Computed values

| Formula | Symmetry | Case | Theory | Conduction-band effective mass [mₑ] |
|---|---|---|---|---|
| MgZn<sub>2</sub>O<sub>3</sub> (magnesium zinc oxide) | Cmc2<sub>1</sub> | -3% biaxial strain in the (001) plane | LDA | 0.24 |